tetragonal NaLuW$_{2}$O$_{8}$ (I$\bar{4}$m2, #119) by DFT-r2SCAN → density ρ 6.75 g/cc, ΔE vs. competing phases 69 meV/atom, cohesive energy E$_{c}$ 6.30 eV per atom
tetragonal Sr$_{4}$Hg$_{3}$Tl (P4/mmm, #123) by DFT-r2SCAN → density ρ 7.54 g/cc, ΔE vs. competing phases 3 meV/atom, cohesive energy E$_{c}$ 1.90 eV per atom, density of states at the Fermi energy 0.59 per eV per atom
cubic ScPaF$_{8}$ (Pm$\bar{3}$m, #221) by r²SCAN+rVV10 → density ρ 5.65 g/cc, ΔE vs. competing phases 32 meV/atom, cohesive energy E$_{c}$ 5.89 eV per atom
cubic K3Sb (Fm-3m) by r²SCAN+rVV10 → density ρ 2.70 g/cc, cohesive energy E$_{c}$ 1.94 eV per atom; vs experiment: density 2.59 g/cm³ (cubic, BiF3 type, X-ray density)
hexagonal ZrIr$_{3}$B$_{4}$ (P6$_{3}$/m, #176) by DFT-PBE → density ρ 13.30 g/cc, ΔE vs. competing phases 0 meV/atom, cohesive energy E$_{c}$ 7.18 eV per atom, density of states at the Fermi energy 0.34 per eV per atom
CaAlB3 (Pnma) by DFT-PBE → density ρ 2.58 g/cc, ΔE vs. competing phases 215 meV/atom, cohesive energy E$_{c}$ 4.99 eV per atom, density of states at the Fermi energy 0.04 per eV per atom
SbBO3 (C2) by DFT-PBE → density ρ 3.13 g/cc, ΔE vs. competing phases 25 meV/atom, cohesive energy E$_{c}$ 5.49 eV per atom
Mn2Cr4Te7S (R3m) by DFT-r2SCAN → density ρ 5.66 g/cc, cohesive energy E$_{c}$ 3.37 eV per atom, density of states at the Fermi energy 0.049 per eV per atom
orthorhombic Cs$_{2}$PbO$_{3}$ (Cmcm, #63) by DFT-r2SCAN → density ρ 6.37 g/cc, ΔE vs. competing phases -71 meV/atom, cohesive energy E$_{c}$ 3.47 eV per atom
RbVO3 (Pbcm) by DFT-PBE → density ρ 3.31 g/cc, ΔE vs. competing phases -20 meV/atom, cohesive energy E$_{c}$ 5.47 eV per atom
monoclinic Na$_{3}$Ni$_{2}$AlO$_{6}$ (C2, #5) by r²SCAN+U → density ρ 4.44 g/cc, ΔE vs. competing phases 7 meV/atom
cubic RbUO$_{3}$ (Pm$\bar{3}$m, #221) by DFT-r2SCAN → density ρ 7.59 g/cc, ΔE vs. competing phases -65 meV/atom, cohesive energy E$_{c}$ 6.13 eV per atom
monoclinic Ba$_{2}$La$_{2}$Th$_{2}$O$_{9}$ (C2/m, #12) by DFT-r2SCAN → density ρ 7.35 g/cc, ΔE vs. competing phases 92 meV/atom, cohesive energy E$_{c}$ 6.85 eV per atom
AuVF7 (P1) by r²SCAN+U → density ρ 4.68 g/cc